DFT results

[HISS] bixbyite In₂O₃ [Ia3̄, no. 206], substitutional Co impurity at the In site, 6-coordinate In site, mean In–O bond length 2.18 Å, spin-only moments 1 μB (charge +1) and 2 μB (charge 0), charge 0 in a higher-lying local minimum (remark: a lower electronic state was found): mass-weighted structural difference ΔQ = (Σ mi ΔR_i²)^½ between charge states +1 and 0 = 2.43 amu^½ Å, maximum atomic displacement between charge states +1 and 0 = 0.28 Å
[DD-r²SCAN] monoclinic ZrO2 [P21/c], C on O's site, on the O site with 3 Zr neighbours at a mean 2.09 Å, net spin 1 μB at charge +5 and 0 μB at charge +4, in a metastable form at charge +5 (remark: it has rearranged away from the named sites; one charge is never the lowest (negative U)): mass-weighted structural difference ΔQ = (Σ mi ΔR_i²)^½ between charge states +5 and +4 = 4.47 amu^½ Å, maximum atomic displacement between charge states +5 and +4 = 0.62 Å
[r²SCAN] rutile SnO₂, substitutional Hg impurity at the Sn site, net spin moment: 1 μB for charge +1, 2 μB for charge 0 (remark: one charge would lose its carrier to a band): mass-weighted structural difference ΔQ = (Σ mi ΔR_i²)^½ between charge states +1 and 0 = 1.41 amu^½ Å, maximum atomic displacement between charge states +1 and 0 = 0.10 Å
[HSE06] gallium antimonide (GaSb), antisite Sb on the Ga sublattice, net spin moment: 0 μB for charge +2, 1 μB for charge +1: mass-weighted structural difference ΔQ = (Σ mi ΔR_i²)^½ between charge states +2 and +1 = 1.97 amu^½ Å, maximum atomic displacement between charge states +2 and +1 = 0.07 Å
[DD-r²SCAN] Si, substitutional Au paired with an interstitial O atom, net spin moment: 0 μB for charge +1, 1 μB for charge 0: mass-weighted structural difference ΔQ = (Σ mi ΔR_i²)^½ between charge states +1 and 0 = 1.37 amu^½ Å, maximum atomic displacement between charge states +1 and 0 = 0.08 Å
[r²SCAN] tetragonal GeO₂, substitutional Fe impurity at the Ge site, spin magnetic moments of 2 and 3 μB in charge states 0 and -1, respectively, metastable in charge state -1 (remark: a lower electronic state was found): mass-weighted structural difference ΔQ = (Σ mi ΔR_i²)^½ between charge states 0 and -1 = 1.15 amu^½ Å, maximum atomic displacement between charge states 0 and -1 = 0.12 Å
[HSE06] Ge, substitutional C paired with substitutional N, net spin moment: 1 μB for charge 0, 0 μB for charge -1: mass-weighted structural difference ΔQ = (Σ mi ΔR_i²)^½ between charge states 0 and -1 = 1.56 amu^½ Å, maximum atomic displacement between charge states 0 and -1 = 0.12 Å
[HSE06] sinoite (Si₂N₂O), substitutional Mn impurity at the Si site, net spin moment: 4 μB for charge -1, 5 μB for charge -2: mass-weighted structural difference ΔQ = (Σ mi ΔR_i²)^½ between charge states -1 and -2 = 2.17 amu^½ Å, maximum atomic displacement between charge states -1 and -2 = 0.25 Å
[HISS] rhombohedral LaAlO₃, substitutional Mn impurity at the Al site, net spin moment: 3 μB for charge +1, 4 μB for charge 0: mass-weighted structural difference ΔQ = (Σ mi ΔR_i²)^½ between charge states +1 and 0 = 2.56 amu^½ Å, maximum atomic displacement between charge states +1 and 0 = 0.19 Å
[DD-r²SCAN] gallium nitride (GaN), substitutional Ca impurity at the Ga site paired with a vacancy on the Ga sublattice, net spin moment: 1 μB for charge +1, 0 μB for charge 0 (remark: the same atoms are lower as another defect): mass-weighted structural difference ΔQ = (Σ mi ΔR_i²)^½ between charge states +1 and 0 = 2.11 amu^½ Å, maximum atomic displacement between charge states +1 and 0 = 0.16 Å
[DD-r²SCAN] c-BN, substitutional Mn impurity at the B site, net spin moment: 4 μB for charge 0, 5 μB for charge -1: mass-weighted structural difference ΔQ = (Σ mi ΔR_i²)^½ between charge states 0 and -1 = 0.62 amu^½ Å, maximum atomic displacement between charge states 0 and -1 = 0.10 Å
[r²SCAN] β-Si₃N₄, substitutional B impurity at the Si site paired with a substitutional C impurity at the N site, N site type: 3 × Si at mean 1.73 Å, spin polarization 0 μB at q = 0 and 1 μB at q = -1: mass-weighted structural difference ΔQ = (Σ mi ΔR_i²)^½ between charge states 0 and -1 = 3.01 amu^½ Å, maximum atomic displacement between charge states 0 and -1 = 0.50 Å